Simulation summary

Formula	Symmetry	Case	Theory	Remark	Result
extra In atom in densified amorphous SiO2	-	charge +3, Fermi level at mid-gap, mean over cells' lowest sites	PBEsol on r²SCAN geometries	not checked against measurements; the glass is a bond-switching model	solution energy (against bulk In) 5.48 eV; solution energy (against a free In atom) 2.76 eV
niobium carbide (NbC)	Fm-3m, no. 225	N at a vacancy trap on the Nb sublattice, N next to 5 Nb, host C displaced off the lattice sites, including the vacancy's formation, N taken from N2 gas, removed Nb referred to the pure element	r2SCAN meta-GGA	not checked against measurements; the defect's cell may have distorted, which slightly raises its energy	solution energy (without zero-point energy) 4.53 eV; solution energy (with zero-point energy) 4.53 eV
Mo3Si	Pm-3n	Ag on Si's site, rich limits set by the pure elements or spontaneous vacancies, ignoring other compounds	PBEsol on r²SCAN geometries	not checked against measurements	solution energy (Mo-rich, Ag from bulk Ag) 1.24 eV; solution energy (Si-rich, Ag from bulk Ag) 2.72 eV
glassy MgAl2O4	-	one He atom, at one cell's lowest site, centred 2.47 Å from the nearest atom of the undisturbed glass, closest contact He to Al 2.49 Å	r²SCAN on r²SCAN+rVV10 geometries	not checked against measurements; a learned potential made the glass	solution energy (from the free gas, negative if bound) 0.29 eV
divanadium nitride (V2N)	P-31m, no. 162	chromium-on-vanadium substitution, rich limits set by the pure elements or spontaneous vacancies, ignoring other compounds	RPBE on r²SCAN geometries	not checked against measurements	solution energy (V-rich, Cr from bulk Cr) 0.92 eV; solution energy (N-rich, Cr from bulk Cr) -0.35 eV
molybdenum monocarbide (MoC)	P-6m2, no. 187	interstitial magnesium atom	optB86b-vdW on r²SCAN geometries	not checked against measurements	solution energy (against bulk Mg) 7.87 eV
NiAl	Pm-3m	Ca on Ni's site, rich limits set by the pure elements or spontaneous vacancies, ignoring other compounds	RPBE on r²SCAN geometries	not checked against measurements; may not be converged with the cell's size	solution energy (Ni-rich, Ca from bulk Ca) 3.87 eV; solution energy (Al-rich, Ca from bulk Ca) 2.83 eV
Mo interstitial in a-Y2Si2O7	-	charge 0, mean over cells' lowest sites	r2SCAN meta-GGA	not checked against measurements; a learned potential made the glass	solution energy (against bulk Mo) 3.89 eV; solution energy (against a free Mo atom) -1.72 eV